First-principles data

Formula  Symmetry  Method  Result
Pd6BiSb  Pmma  DFT (r2SCAN)  palladium 4d occupation number per atom 9.4; centre of gravity of the occupied Pd 4d states with respect to the Fermi energy -2.80 eV; bismuth 6s occupation number per atom 1.7; centre of gravity of the occupied Bi 6s states with respect to the Fermi energy -11.42 eV; bismuth 6p occupation number per atom 3.0; centre of gravity of the occupied Bi 6p states with respect to the Fermi energy -4.36 eV
Y3RhPt2Zn2Sn  Amm2  DFT (r2SCAN)  yttrium 4d occupation number per atom 2.1; centre of gravity of the occupied Y 4d states with respect to the Fermi energy -2.70 eV; rhodium 4d occupation number per atom 8.6; centre of gravity of the occupied Rh 4d states with respect to the Fermi energy -2.34 eV; platinum 5d occupation number per atom 9.1; centre of gravity of the occupied Pt 5d states with respect to the Fermi energy -3.56 eV
tetragonal ordered Sr₀.₅Ca₀.₅Si₂  I4̄m2  DFT (r2SCAN)  silicon 3p occupation number per atom 3.3; centre of gravity of the occupied Si 3p states with respect to the Fermi energy -3.47 eV
rhombohedral La₆UO₁₂  R3̄  DFT (r2SCAN)  lanthanum 5d occupation number per atom 1.1; La 5d-band center vs. VBM (occupied states) -1.77 eV; lanthanum 4f occupation number per atom 0.2; La 4f-band center vs. VBM (occupied states) -0.82 eV; uranium 6d occupation number per atom 1.7; U 6d-band center vs. VBM (occupied states) -3.01 eV
monoclinic Au₁₂In₅Si₂  C2/m  DFT (r2SCAN)  silicon 3p occupation number per atom 3.0; centre of gravity of the occupied Si 3p states with respect to the Fermi energy -4.73 eV
Tl2TeSe3  C2/c  r2SCAN+rVV10  thallium 6s occupation number per atom 1.9; centre of gravity of the occupied Tl 6s states with respect to the Fermi energy -4.70 eV; thallium 6p occupation number per atom 1.1; tellurium 5s occupation number per atom 1.9; centre of gravity of the occupied Te 5s states with respect to the Fermi energy -11.99 eV; tellurium 5p occupation number per atom 3.3
tetragonal Li₂HfPd₂  I4/mmm  DFT (r2SCAN)  hafnium 5d occupation number per atom 2.9; centre of gravity of the occupied Hf 5d states with respect to the Fermi energy -2.94 eV; palladium 4d occupation number per atom 9.3; centre of gravity of the occupied Pd 4d states with respect to the Fermi energy -3.55 eV
rhombohedral PtO₂  R3̄m  r2SCAN+rVV10  platinum 5d occupation number per atom 7.6; Pt 5d-band center vs. VBM (occupied states) -3.83 eV; oxygen 2p occupation number per atom 4.8; O 2p-band center vs. VBM (occupied states) -4.33 eV
NdMg2Ag  Fm-3m  DFT (r2SCAN)  neodymium 5d occupation number per atom 3.4; centre of gravity of the occupied Nd 5d states with respect to the Fermi energy -1.30 eV; silver 4d occupation number per atom 9.8; centre of gravity of the occupied Ag 4d states with respect to the Fermi energy -4.59 eV
triclinic AlVO₃  P1  r2SCAN+U  aluminum 3p occupation number per atom 0.6; Al 3p-band center vs. VBM (occupied states) -6.36 eV; vanadium 3d occupation number per atom 3.2; V 3d-band center vs. VBM (occupied states) -2.83 eV; oxygen 2p occupation number per atom 5.1; O 2p-band center vs. VBM (occupied states) -5.09 eV
orthorhombic LaNi₂Al  Pmmn  DFT (r2SCAN)  aluminum 3p occupation number per atom 2.4; centre of gravity of the occupied Al 3p states with respect to the Fermi energy -2.79 eV
FeI3Cl4  Imm2  r2SCAN+U+rVV10  iron 3d occupation number per atom 5.8; Fe 3d-band center vs. VBM (occupied states) -5.92 eV; iodine 5p occupation number per atom 4.8; I 5p-band center vs. VBM (occupied states) -2.09 eV; chlorine 3p occupation number per atom 5.5; Cl 3p-band center vs. VBM (occupied states) -2.21 eV
orthorhombic Y₅Al₂Sb₂  Cmce  r2SCAN+rVV10  yttrium 4d occupation number per atom 2.0; centre of gravity of the occupied Y 4d states with respect to the Fermi energy -2.02 eV; aluminum 3p occupation number per atom 2.6; centre of gravity of the occupied Al 3p states with respect to the Fermi energy -1.64 eV; antimony 5s occupation number per atom 1.5; centre of gravity of the occupied Sb 5s states with respect to the Fermi energy -9.68 eV
trigonal KTlZrBr₆  P3̄1c  r2SCAN+rVV10  potassium 3p occupation number per atom 6.0; K 3p-band center vs. VBM (occupied states) -12.20 eV; thallium 6s occupation number per atom 2.0; Tl 6s-band center vs. VBM (occupied states) -3.02 eV; thallium 6p occupation number per atom 0.8; zirconium 4d occupation number per atom 2.5
orthorhombic Y₂PtAg₃  Pmm2  DFT (r2SCAN)  yttrium 4d occupation number per atom 2.0; centre of gravity of the occupied Y 4d states with respect to the Fermi energy -2.40 eV; platinum 5d occupation number per atom 9.1; centre of gravity of the occupied Pt 5d states with respect to the Fermi energy -3.06 eV; silver 4d occupation number per atom 9.8; centre of gravity of the occupied Ag 4d states with respect to the Fermi energy -5.06 eV
AgZn6Ga2  Immm  DFT (r2SCAN)  gallium 4p occupation number per atom 3.5; centre of gravity of the occupied Ga 4p states with respect to the Fermi energy -3.33 eV
tetragonal Mg₆Rh₂Ag  P4₂/mnm  DFT (r2SCAN)  rhodium 4d occupation number per atom 9.0; centre of gravity of the occupied Rh 4d states with respect to the Fermi energy -1.95 eV; silver 4d occupation number per atom 9.9; centre of gravity of the occupied Ag 4d states with respect to the Fermi energy -5.79 eV
triclinic C₉H₁₇NO₃  P1̄  r2SCAN+rVV10  nitrogen 2p occupation number per atom 3.8; N 2p-band center vs. VBM (occupied states) -5.13 eV
orthorhombic La₂Ni₃Sn₅  Ibam  DFT (r2SCAN)  lanthanum 5d occupation number per atom 2.3; centre of gravity of the occupied La 5d states with respect to the Fermi energy -2.61 eV; lanthanum 4f occupation number per atom 0.2; centre of gravity of the occupied La 4f states with respect to the Fermi energy -1.72 eV; nickel 3d occupation number per atom 8.9; centre of gravity of the occupied Ni 3d states with respect to the Fermi energy -1.96 eV
hexagonal VMoIr₆  P6̄m2  DFT (r2SCAN)  vanadium 3d occupation number per atom 3.8; centre of gravity of the occupied V 3d states with respect to the Fermi energy -2.65 eV; molybdenum 4d occupation number per atom 5.2; centre of gravity of the occupied Mo 4d states with respect to the Fermi energy -3.80 eV; iridium 5d occupation number per atom 7.8; centre of gravity of the occupied Ir 5d states with respect to the Fermi energy -4.02 eV
tetragonal Ca₃Ni₄Si₄N₃  I4/mmm  DFT (r2SCAN)  nickel 3d occupation number per atom 8.9; centre of gravity of the occupied Ni 3d states with respect to the Fermi energy -2.71 eV; silicon 3p occupation number per atom 2.6; centre of gravity of the occupied Si 3p states with respect to the Fermi energy -4.38 eV; nitrogen 2p occupation number per atom 4.6; centre of gravity of the occupied N 2p states with respect to the Fermi energy -3.91 eV
monoclinic Sn₂WF₈  C2/m  r2SCAN+U+rVV10  tin 5s occupation number per atom 1.7; Sn 5s-band center vs. VBM (occupied states) -3.69 eV; tin 5p occupation number per atom 0.8; Sn 5p-band center vs. VBM (occupied states) -4.35 eV; tungsten 5d occupation number per atom 3.3; W 5d-band center vs. VBM (occupied states) -3.97 eV
triclinic C₁₀H₁₆Cl₄N₆Pd  P1̄  r2SCAN+rVV10  palladium 4d occupation number per atom 8.8; Pd 4d-band center vs. VBM (occupied states) -1.97 eV; carbon 2p occupation number per atom 2.5; C 2p-band center vs. VBM (occupied states) -5.39 eV; nitrogen 2p occupation number per atom 3.6; N 2p-band center vs. VBM (occupied states) -6.01 eV
triclinic C₁₈H₁₀Cl₂N₂O₂  P1̄  r2SCAN+rVV10  nitrogen 2p occupation number per atom 3.4; N 2p-band center vs. VBM (occupied states) -6.00 eV; chlorine 3p occupation number per atom 5.1; Cl 3p-band center vs. VBM (occupied states) -4.04 eV